First-principles data

compound, case, theory, remark, energy barrier for interlayer sliding [meV per unit cell], sliding barrier per area ΔE/A [meV/Å²]
"2L α-In2Se3 (tetrahedral sides outward, AbBcA/BaCcB → AbBcA/CbAaC sliding)", "+2% in-plane biaxial strain, sites labeled bottom to top, uppercase for anions and lowercase for cations", r2SCAN+rVV10, not checked against measurements; a change to the β form may be easier than sliding, 25.37, 1.736